DFT results

DFT (r2SCAN) gives cubic CuScZnZr (F-43m) a volume of 18 Å³/atom.